At the r²SCAN+rVV10 level, a (110)-oriented cubic Sm2Ti2O7 surface (Fd-3m, #227) (remark: 4f levels left out) shows an electron affinity at the semilocal level of 2.95 eV and a depth of the valence band maximum below the vacuum level in semilocal DFT of 6.26 eV.
According to DFT (r2SCAN), a (121)-oriented orthorhombic SmVO3 surface has an E_ads of intact CH4 with the calculation's own functional of -0.15 eV.
At the HSE06 with spin-orbit coupling where it matters, averaged at 300 K, over all directions level, monoclinic Cu2ZnSiTe2S2 (C2, #5) (carriers: holes) shows a direction-averaged hole mass from HSE06 of 0.47 m0.
According to DFT (r2SCAN), half-Heusler LaPtBi has a net spin moment of 0.00 μ_B/atom.